First-principles data

Pd on W's site in amorphous WN, mean over sites by r2SCAN meta-GGA (remark: not checked against measurements; a learned potential made the glass; some hops differ from the host atom's; sites were chosen for an easy hop of the host's atom) => binding energy to a neighboring W vacancy (positive = attractive) -0.22 eV
Ag on W's site in amorphous Ta40W35Si25, mean over sites by RPBE on r2SCAN geometries (remark: not checked against measurements; a learned potential made the glass; only 1 site gave a value; sites were chosen for an easy hop of the host's atom) => binding energy to a neighboring W vacancy (positive = attractive) 0.16 eV, energy barrier for hopping into an adjacent W vacancy 1.69 eV, ΔQ relative to W self-diffusion (ΔEm − Eb, vacancy mechanism, Eb > 0 for attraction) -1.06 eV
Si_W in a-W4N, sample mean, one value per site by RPBE on r2SCAN geometries (remark: not checked against measurements; a learned potential made the glass; sites were chosen for an easy hop of the host's atom) => binding energy to a neighboring W vacancy (positive = attractive) 0.09 eV, energy barrier for hopping into an adjacent W vacancy 0.45 eV, ΔQ relative to W self-diffusion (ΔEm − Eb, vacancy mechanism, Eb > 0 for attraction) -0.37 eV
Ir_W in a-WN, sample mean, one value per site by PBEsol on r2SCAN geometries (remark: not checked against measurements; a learned potential made the glass; some hops differ from the host atom's; only 2 sites gave a value; sites were chosen for an easy hop of the host's atom) => binding energy to a neighboring W vacancy (positive = attractive) 0.42 eV, ΔQ relative to W self-diffusion (ΔEm − Eb, vacancy mechanism, Eb > 0 for attraction) -0.38 eV
Cu_W in a-W64B20N16, sample mean, one value per site by PBEsol on r2SCAN geometries (remark: not checked against measurements; a learned potential made the glass; only 2 sites gave a value; sites were chosen for an easy hop of the host's atom) => binding energy to a neighboring W vacancy (positive = attractive) 0.07 eV, energy barrier for hopping into an adjacent W vacancy 0.32 eV, ΔQ relative to W self-diffusion (ΔEm − Eb, vacancy mechanism, Eb > 0 for attraction) -0.35 eV
Zr_W in a-WN, sample mean, one value per site by r2SCAN meta-GGA (remark: not checked against measurements; a learned potential made the glass; sites were chosen for an easy hop of the host's atom) => binding energy to a neighboring W vacancy (positive = attractive) -0.14 eV, energy barrier for hopping into an adjacent W vacancy 0.56 eV, ΔQ relative to W self-diffusion (ΔEm − Eb, vacancy mechanism, Eb > 0 for attraction) -0.51 eV
Bi_W in a-W2N, sample mean, one value per site by r2SCAN meta-GGA (remark: not checked against measurements; a learned potential made the glass; sites were chosen for an easy hop of the host's atom) => binding energy to a neighboring W vacancy (positive = attractive) 1.10 eV
Al_W in a-Ta40W35Si25, sample mean, one value per site by r2SCAN meta-GGA (remark: not checked against measurements; a learned potential made the glass; only 1 site gave a value; sites were chosen for an easy hop of the host's atom) => binding energy to a neighboring W vacancy (positive = attractive) 0.05 eV, energy barrier for hopping into an adjacent W vacancy 1.84 eV, ΔQ relative to W self-diffusion (ΔEm − Eb, vacancy mechanism, Eb > 0 for attraction) -0.98 eV
Rh_W in a-W39Si23N38, sample mean, one value per site by PBEsol on r2SCAN geometries (remark: not checked against measurements; a learned potential made the glass; only 2 sites gave a value; sites were chosen for an easy hop of the host's atom) => binding energy to a neighboring W vacancy (positive = attractive) -0.05 eV, ΔQ relative to W self-diffusion (ΔEm − Eb, vacancy mechanism, Eb > 0 for attraction) -0.11 eV
Ir_W in a-W2C, sample mean, one value per site by RPBE on r2SCAN geometries (remark: not checked against measurements; a learned potential made the glass; sites were chosen for an easy hop of the host's atom) => binding energy to a neighboring W vacancy (positive = attractive) -0.16 eV, energy barrier for hopping into an adjacent W vacancy 0.48 eV, ΔQ relative to W self-diffusion (ΔEm − Eb, vacancy mechanism, Eb > 0 for attraction) -0.18 eV
Sb_W in a-WN, sample mean, one value per site by PBEsol on r2SCAN geometries (remark: not checked against measurements; a learned potential made the glass; some hops differ from the host atom's; only 1 site gave a value; sites were chosen for an easy hop of the host's atom) => binding energy to a neighboring W vacancy (positive = attractive) 0.25 eV, ΔQ relative to W self-diffusion (ΔEm − Eb, vacancy mechanism, Eb > 0 for attraction) -1.55 eV
Mo on W's site in amorphous W36Si14N50, mean over sites by PBEsol on r2SCAN geometries (remark: not checked against measurements; a learned potential made the glass; some hops don't start from their lowest state; sites were chosen for an easy hop of the host's atom) => binding energy to a neighboring W vacancy (positive = attractive) -0.14 eV, energy barrier for hopping into an adjacent W vacancy 1.26 eV, ΔQ relative to W self-diffusion (ΔEm − Eb, vacancy mechanism, Eb > 0 for attraction) -0.09 eV
Mo_W in a-W64B20N16, sample mean, one value per site by r2SCAN meta-GGA (remark: not checked against measurements; a learned potential made the glass; sites were chosen for an easy hop of the host's atom) => binding energy to a neighboring W vacancy (positive = attractive) 0.03 eV, energy barrier for hopping into an adjacent W vacancy 0.74 eV, ΔQ relative to W self-diffusion (ΔEm − Eb, vacancy mechanism, Eb > 0 for attraction) -0.17 eV
Ag on W's site in amorphous WSi2, mean over sites by RPBE on r2SCAN geometries (remark: not checked against measurements; a learned potential made the glass; some hops differ from the host atom's; sites were chosen for an easy hop of the host's atom) => binding energy to a neighboring W vacancy (positive = attractive) 0.50 eV
Hf on W's site in amorphous W2N, mean over sites by r2SCAN meta-GGA (remark: not checked against measurements; a learned potential made the glass; sites were chosen for an easy hop of the host's atom) => binding energy to a neighboring W vacancy (positive = attractive) 0.34 eV, ΔQ relative to W self-diffusion (ΔEm − Eb, vacancy mechanism, Eb > 0 for attraction) -1.38 eV
Pd_W in a-W2N, sample mean, one value per site by PBEsol on r2SCAN geometries (remark: not checked against measurements; a learned potential made the glass; sites were chosen for an easy hop of the host's atom) => binding energy to a neighboring W vacancy (positive = attractive) 0.00 eV
Y on W's site in amorphous WN, mean over sites by r2SCAN meta-GGA (remark: not checked against measurements; a learned potential made the glass; sites were chosen for an easy hop of the host's atom) => binding energy to a neighboring W vacancy (positive = attractive) 0.21 eV
La_W in a-WN, sample mean, one value per site by PBEsol on r2SCAN geometries (remark: not checked against measurements; a learned potential made the glass; only 2 sites gave a value; sites were chosen for an easy hop of the host's atom) => binding energy to a neighboring W vacancy (positive = attractive) 0.40 eV
Ta_W in a-W2N, sample mean, one value per site by RPBE on r2SCAN geometries (remark: not checked against measurements; a learned potential made the glass; sites were chosen for an easy hop of the host's atom) => binding energy to a neighboring W vacancy (positive = attractive) 0.09 eV, ΔQ relative to W self-diffusion (ΔEm − Eb, vacancy mechanism, Eb > 0 for attraction) -0.62 eV
Au_W in a-W2C, sample mean, one value per site by r2SCAN meta-GGA (remark: not checked against measurements; a learned potential made the glass; only 1 site gave a value; sites were chosen for an easy hop of the host's atom) => binding energy to a neighboring W vacancy (positive = attractive) -0.78 eV, ΔQ relative to W self-diffusion (ΔEm − Eb, vacancy mechanism, Eb > 0 for attraction) 0.85 eV
Sb_W in a-W2N, sample mean, one value per site by PBEsol on r2SCAN geometries (remark: not checked against measurements; a learned potential made the glass; sites were chosen for an easy hop of the host's atom) => binding energy to a neighboring W vacancy (positive = attractive) 0.69 eV
Mg_W in a-WN, sample mean, one value per site by PBEsol on r2SCAN geometries (remark: not checked against measurements; a learned potential made the glass; only 2 sites gave a value; sites were chosen for an easy hop of the host's atom) => binding energy to a neighboring W vacancy (positive = attractive) 0.07 eV
Cu_W in a-W50Si20N30, sample mean, one value per site by r2SCAN meta-GGA (remark: not checked against measurements; a learned potential made the glass; the glass settled further at some sites; some hops differ from the host atom's; sites were chosen for an easy hop of the host's atom) => binding energy to a neighboring W vacancy (positive = attractive) 0.46 eV, ΔQ relative to W self-diffusion (ΔEm − Eb, vacancy mechanism, Eb > 0 for attraction) -1.53 eV
Sn on W's site in amorphous W2N, mean over sites by RPBE on r2SCAN geometries (remark: not checked against measurements; a learned potential made the glass; sites were chosen for an easy hop of the host's atom) => binding energy to a neighboring W vacancy (positive = attractive) 0.57 eV